First-principles data

With ωB97M-V//ωB97X-D3(BJ), we obtain for the gas-phase insertion MoH2(EtCp)2 + SiF2 → MoH(SiHF2)(EtCp)2 a Eckart tunneling factor at the highest transition state (100 °C) of 1.2, a Eckart tunneling factor at the highest transition state (200 °C) of 1.1, a Eckart tunneling factor at the highest transition state (300 °C) of 1.1 and a Eckart tunneling factor at the highest transition state (400 °C) of 1. With ωB97M-V//ωB97X-D3(BJ), we obtain for SiCl4 + HBr → SiBrCl3 + HCl (gas-phase protonolysis) a Eckart tunneling factor at the highest transition state (100 °C) of 1.1, a Eckart tunneling factor at the highest transition state (200 °C) of 1.1, a Eckart tunneling factor at the highest transition state (300 °C) of 1 and a Eckart tunneling factor at the highest transition state (400 °C) of 1. Calculations on the gas-phase abstraction Sc(MeCp)3 + OH → Sc(cyclo[C(CH2)CHCHCHCH])(MeCp)2 + H2O with ωB97M-V//ωB97X-D3(BJ) yield a Eckart tunneling factor at the highest transition state (100 °C) of 1, a Eckart tunneling factor at the highest transition state (200 °C) of 1, a Eckart tunneling factor at the highest transition state (300 °C) of 1 and a Eckart tunneling factor at the highest transition state (400 °C) of 1. With ωB97M-V//ωB97X-D3(BJ), we obtain for Al(CH3)2(OH) + H2O → Al(CH3)(OH)2 + CH4 (gas-phase protonolysis) a Eckart tunneling factor at the highest transition state (100 °C) of 1, a Eckart tunneling factor at the highest transition state (200 °C) of 1, a Eckart tunneling factor at the highest transition state (300 °C) of 1 and a Eckart tunneling factor at the highest transition state (400 °C) of 1.